Computed values

Compound & Space group & Theory & Calculated band gap [eV] \\
\hline
trigonal Mg6ZrS8 & P-3m1, No. 164 & HSE06 & 2.8 \\